Calculated properties

- GeTaS₃ (space group Pnma): r2SCAN+rVV10 Ge 4s orbital occupancy per atom 1.8, centre of gravity of the occupied Ge 4s states with respect to the Fermi energy -7.23 eV, Ge 4p orbital occupancy per atom 1.9, Ta 5d orbital occupancy per atom 3.8, S 3p orbital occupancy per atom 4.4, centre of gravity of the occupied S 3p states with respect to the Fermi energy -3.96 eV
- Sr2GaAlTe5 (space group Cmc21): r2SCAN+rVV10 Ga 4s orbital occupancy per atom 1.1, centroid of the occupied Ga 4s PDOS (E_VBM = 0) -6.96 eV, Ga 4p orbital occupancy per atom 1.9, Al 3p orbital occupancy per atom 1.8, Te 5s orbital occupancy per atom 1.7, centroid of the occupied Te 5s PDOS (E_VBM = 0) -10.69 eV
- Ca₂SnN (space group Cmcm): r²SCAN Sn 5s orbital occupancy per atom 1.6, centre of gravity of the occupied Sn 5s states with respect to the Fermi energy -7.32 eV, Sn 5p orbital occupancy per atom 3.0, centre of gravity of the occupied Sn 5p states with respect to the Fermi energy -2.43 eV, N 2p orbital occupancy per atom 4.8, centre of gravity of the occupied N 2p states with respect to the Fermi energy -1.51 eV
- Y₅AlTe₄ (space group I4/m): r2SCAN+rVV10 Y 4d orbital occupancy per atom 2.1, centre of gravity of the occupied Y 4d states with respect to the Fermi energy -2.95 eV, Al 3p orbital occupancy per atom 2.6, centre of gravity of the occupied Al 3p states with respect to the Fermi energy -1.29 eV, Te 5s orbital occupancy per atom 1.6, centre of gravity of the occupied Te 5s states with respect to the Fermi energy -12.67 eV
- La₆Pt₂Sn (space group Immm): r²SCAN La 5d orbital occupancy per atom 2.1, centre of gravity of the occupied La 5d states with respect to the Fermi energy -1.72 eV, La 4f orbital occupancy per atom 0.1, centre of gravity of the occupied La 4f states with respect to the Fermi energy -1.76 eV, Pt 5d orbital occupancy per atom 8.8, centre of gravity of the occupied Pt 5d states with respect to the Fermi energy -3.69 eV
- Ca₂AcUO₆ (space group R3): r2SCAN+U Ac 6d orbital occupancy per atom 1.1, centroid of the occupied Ac 6d PDOS (E_VBM = 0) -3.23 eV, Ac 5f orbital occupancy per atom 0.4, centroid of the occupied Ac 5f PDOS (E_VBM = 0) -2.59 eV, U 6d orbital occupancy per atom 1.6, centroid of the occupied U 6d PDOS (E_VBM = 0) -3.75 eV
- Ba₂Cu₂CmNbO₈ (space group P4/mmm): r2SCAN+U Cm 5f orbital occupancy per atom 7.1, center of gravity of occupied Cm 5f states relative to the valence band edge E_v -1.27 eV, Nb 4d orbital occupancy per atom 2.6, centroid of the occupied Nb 4d PDOS (E_VBM = 0) -4.93 eV, O 2p orbital occupancy per atom 5.1, centroid of the occupied O 2p PDOS (E_VBM = 0) -3.16 eV
- Ti₂CrIr₂PdAl₂ (space group P-4m2): r²SCAN Ti 3d orbital occupancy per atom 2.8, centre of gravity of the occupied Ti 3d states with respect to the Fermi energy -2.73 eV, Cr 3d orbital occupancy per atom 5.2, centre of gravity of the occupied Cr 3d states with respect to the Fermi energy -2.06 eV, Ir 5d orbital occupancy per atom 8.0, centre of gravity of the occupied Ir 5d states with respect to the Fermi energy -3.68 eV